Computed values

With HSE06, we obtain for SrCF (space group C2/m) (-4.5% biaxial strain in the (001) plane) a calculated band gap of 5.18 eV.